Crystal	Symmetry	Case	Method	Remark	Result
BaPdIn₂Ge	I4mm, No. 107	-	r2SCAN	-	formation energy from the elements -0.7 eV/atom
Mg₁₆Cr₇SbN₂₄	Pm, No. 6	-	r2SCAN	the magnetic order is undecided	total magnetic moment per atom 0.1 μB per atom
SrBi₄O₈	P-1, No. 2	-	r2SCAN	-	total magnetic moment per atom 0.0 μB per atom
Mg₈Hg₄Zn₃BeS₁₆	I-4m2, No. 119	-	r²SCANh	-	calculated band-gap energy (incl. SOC) 2.84 eV; calculated density 4.03 g cm⁻³; energy relative to competing phases 35 meV per atom
TiNbB₄	P6/mmm, No. 191	-	r²SCAN+rVV10	-	formation energy from the elements -1.0 eV/atom
Y₂SnI₂	R-3m, No. 166	-	HSE06	-	calculated E_g^dir 0.89 eV
Ti3Mo3B4	Amm2	-	r2SCAN	-	bulk elastic modulus 253 GPa
Sr₈Pt₇ZrTe₈O₄₈	P312, No. 149	-	r²SCANh	-	formation energy from the elements -1.7 eV/atom
SrCaGe	Pnma	-	r2SCAN	-	high-frequency dielectric constant ε_∞ (r2SCAN) 12.40
CsAuTe	Pmma, No. 51	-	r²SCAN+rVV10	-	formation energy from the elements -0.8 eV/atom
Zr5Ir3	P6122	(10-12) surface	r2SCAN	-	γ_surf 2.0 J/m^2
Nb36GaSi23	Pmm2	-	r2SCAN	-	calculated density 7.06 g cm⁻³; energy relative to competing phases 21 meV per atom; atomisation energy per atom 6.39 eV/atom; total DOS at the Fermi energy 0.63 per eV per atom